{"compound": "chromium difluoride (CrF2)", "space_group": "P21/c", "method": "r2SCAN+U", "average Cr vibrational frequency ω_av [cm^-1]": 236, "average F vibrational frequency ω_av [cm^-1]": 283}
{"compound": "B2S2O9", "space_group": "C2", "system": "electron carriers", "method": "r2SCAN + spin-orbit coupling", "Seebeck coefficient (1e+18 cm⁻³ doping, 600 K) [uV/K]": -529, "Seebeck coefficient (1e+19 cm⁻³ doping, 600 K) [uV/K]": -333, "Seebeck coefficient (1e+20 cm⁻³ doping, 600 K) [uV/K]": -152, "Seebeck coefficient (1e+21 cm⁻³ doping, 600 K) [uV/K]": -34}
{"compound": "SrNi2TeO6", "space_group": "R3", "method": "r2SCAN+U", "average Sr vibrational frequency ω_av [cm^-1]": 150, "average Ni vibrational frequency ω_av [cm^-1]": 201, "average Te vibrational frequency ω_av [cm^-1]": 259, "average O vibrational frequency ω_av [cm^-1]": 441}
{"compound": "magnesium mercury selenide (MgHgSe2)", "space_group": "R3m", "system": "for T = 300 K", "method": "r2SCAN+rVV10", "phonon frequency below which 50% of the heat is carried for a grain size of 100 nm [cm^-1]": 68, "phonon frequency below which 90% of the heat is carried for a grain size of 100 nm [cm^-1]": 97}
{"compound": "hafnium(IV) nitride (Hf3N4)", "space_group": "C2/m", "method": "DFT (r2SCAN)", "formation energy from the elements [eV per atom]": -1.9}
{"compound": "SrCaNi2In4 intermetallic", "space_group": "Amm2", "method": "DFT (r2SCAN)", "temperature coefficient of resistivity at room temperature [% per K]": 0.35, "specific electrical resistance at 77 K [μΩ cm]": 3.8, "electrical resistivity ρ at room temperature of a 8 nm wire oriented along the most favourable of the three axes [μΩ cm]": 28, "current-weighted electron mean free path at room temperature [nm]": 9.5, "Drude scattering time τ at room temperature [fs]": 14, "Wiedemann–Franz electronic thermal conductivity at room temperature [W/(m·K)]": 38}
{"compound": "BaCo3(P2O7)2", "space_group": "P21/c", "method": "r2SCAN+U", "nearest-neighbour bond length d(P–O) [angstrom]": 1.51, "nearest-neighbour bond length d(Co–O) [angstrom]": 2.08, "nearest-neighbour bond length d(Ba–O) [angstrom]": 2.72}
{"compound": "CaTe2O5", "space_group": "Pbcn", "system": "at 300 K", "method": "DFT (r2SCAN)", "frequency ω at which the normalized cumulative κ_L reaches 50% [cm^-1]": 39, "frequency ω at which the normalized cumulative κ_L reaches 90% [cm^-1]": 226}
{"compound": "K3Ta3O6(BO3)2", "space_group": "P-62m", "method": "DFT (r2SCAN)", "highest infrared-active longitudinal optical mode frequency [cm^-1]": 1417}
{"compound": "rubidium erbium copper sulfide (RbEr2Cu3S5)", "space_group": "Cmcm", "method": "DFT (r2SCAN)", "remark": "without LO-TO splitting", "ω_max(Γ) [cm^-1]": 349}
{"compound": "carbon (C)", "space_group": "Fd-3m", "system": "hole transport", "method": "HSE06 + spin-orbit coupling", "maximum S²σ/τ at room temperature [×10¹⁰ W/(m K² s)]": 13, "maximum S²σ/τ at 600 K [×10¹⁰ W/(m K² s)]": 37, "maximum S²σ/τ at 900 K [×10¹⁰ W/(m K² s)]": 66}
{"compound": "LiCaBi", "space_group": "Pnma", "method": "r2SCAN+rVV10", "remark": "without LO-TO splitting", "ω_max(Γ) [cm^-1]": 352}